Computed values

PBE0-D3(BJ) run on gas-phase reaction SiF4(OH2) → SiF4 + H2O (remark: a ligand is only loosely held) finished: length of the Si-O bond to the dissociating ligand before dissociation = 2.833 Å, cumulative Wiberg-Mayer bond order of the leaving ligand to the remaining fragment = 0.06, atoms-in-molecules (AIM) charge on the leaving ligand in the reactant = 0.02 e, electronic bond dissociation energy without fragment relaxation = 21 kJ/mol